* HfO₂ (Pca2₁), carbon–zirconium complex (C_O–Zr_Hf), charge +1, spin 1/2, on the O site with 4 Hf at a mean 2.18 Å, about C1 symmetry, nucleus: Hf with 6 O at 2.05 to 2.24 Å and 1 C at 2.36 Å, 2.36 Å from the atom with the most spin: PBEsol on HSE06 geometries (remark: the electron may be partly the host's own) Voronoi atomic spin population ρ 0.057 electrons
* 3C-SiC, iron-for-silicon substitution, 3C polytype, charge -1, spin 5/2, about Td symmetry, nucleus: Si with 4 C at 1.85 to 1.89 Å, 3.08 Å from the atom with the most spin, mean of 12 alike: DD-PBE0 on HSE06 geometries Voronoi atomic spin population ρ 0.023 electrons
* Si, platinum–tellurium complex (Pt_Si–Te_Si), charge +1, spin 1/2, about Cs symmetry, nucleus: Si with 4 Si at 2.35 to 2.36 Å, 5.88 Å from the atom with the most spin, mean of 2 alike: DD-PBE0 on HSE06 geometries Voronoi atomic spin population ρ 0.031 electrons
* ordered Hf₀.₅Zr₀.₅O₂ (Pc), silicon–oxygen complex (Si_Hf–Oᵢ), polar orthorhombic phase, Hf and Zr in alternate (001) planes, charge -1, spin 1/2, about C1 symmetry, nucleus: Si with 6 O at 1.74 to 2.01 Å, part of the defect, 1.75 Å from the atom with the most spin: DD-PBE0 on HSE06 geometries (remark: this charge is never the stable one) Voronoi atomic spin population ρ -0.001 electrons